DFT results

When an F atom (bonded to Mo, and to Hf of the surface; one of 3 alike) of intact adsorbed MoF6 on HfO2(001) (monoclinic, fluorinated, bridging F: 7.6 nm⁻²) (adsorbed at an areal density of 0.95/nm²) is calculated with PBEsol ΔSCF on r2SCAN+rVV10 geometries (remark: its lab check passed, but had no case like this; one of several forms of this termination; the surface is metastable, as it has a lower form; partly dissociated, with a bond stretched by over 18%; at best metastable, as a reacted form is lower), the BE(F 1s) relative to E_vac of the surface prior to adsorption (single-line experimental calibration) is 691.00 eV.
We ran r2SCAN ΔSCF on r2SCAN+rVV10 geometries on an F atom (in F4W; bonded to W) of reacted WF6 (split into F4W (on Ta) and 2 × F (on Ta)) on bare Ta(110) (coverage 0.81 per nm²) (remark: its lab check passed, but had no case like this; other products may be lower) and found that its F 1s core-level binding energy relative to E_F (calibrated against one experimental peak) is 684.37 eV.
We ran HSE06 ΔSCF on an added F atom (bonded to 2 Hf at 2.07 to 2.24 Å with an angle of 139°; 0.3 Å into the amorphous SiO2 from the interface) at an O vacancy with added 2 F (charge 0; 0.8 Å into the amorphous HfO2 from the interface) in a stack of amorphous HfO2 on amorphous SiO2 (remark: atoms' shifts narrowly missed their lab check; one small model of the interface; includes a wider rearrangement of the stack) and found that its F 1s photoelectron binding energy E_b (from the a-HfO2 valence-band top, scale anchored to one experimental line) is 682.05 eV.
We ran HSE06 ΔSCF on r2SCAN+rVV10 geometries on an F atom (in C5H2F6O2; bonded to C; one of 6 alike) of reacted hexafluoroacetylacetone (enol) (turned into C5H3F6O3 (with OH from the slab, on Ge)) on germanium (100) surface (2×1) whose dimers each carry one hydrogen atom and one OH group, with all the groups on the same side of the row (adsorbed at an areal density of 0.78/nm²) (remark: its lab check passed, but had no case like this; other products may be lower) and found that its BE(F 1s) relative to E_vac of the surface prior to adsorption (single-line experimental calibration) is 692.49 eV.
When a surface F atom (bonded to Al; 0.1 Å below the adsorbate-free surface's top heavy atom; one of 4 alike) beside intact adsorbed PH3 on AlN(0001) with 3/4 ML of F (1 ML = one per top-layer Al atom) (adsorbed at an areal density of 1.00/nm²) is calculated with HSE06 ΔSCF on r2SCAN+rVV10 geometries (remark: its lab check passed, but had no case like this; the slab has an unscreened polarization field; the slab's own field lowers the top's lines by roughly 0.55 eV against the substrate's; a bond of the surface opens), the BE(F 1s) relative to E_vac of the surface prior to adsorption (single-line experimental calibration) is 690.48 eV.
When an F atom (in F4Ta; bonded to Ta; one of 3 alike) of reacted TaF5 (split into F4Ta (on Si) and F (on Si)) on clean NiSi(010) surface (indexed in Pnma with b as the shortest axis) (adsorbed at an areal density of 0.89/nm²) is calculated with PBEsol ΔSCF on r2SCAN+rVV10 geometries (remark: its lab check passed, but had no case like this; the thin slab distorts; the surface is metastable, as it has a lower form; other products may be lower), the F 1s core-level binding energy relative to E_F (calibrated against one experimental peak) is 685.16 eV.
We ran r2SCAN ΔSCF on r2SCAN+rVV10 geometries on an F atom (bonded to Si of the surface; F-surface Si 1.61 Å) of reacted XeF2 (split into Xe (with no bond to the surface) and 2 × F (on Si)) on bare Si0.5Ge0.5(100), with buckled dimers (p(2×2)) (coverage 0.82 per nm²) (remark: its lab check passed, but had no case like this; one random arrangement of the alloy; other products may be lower) and found that its BE(F 1s) relative to E_vac of the surface prior to adsorption (single-line experimental calibration) is 690.39 eV.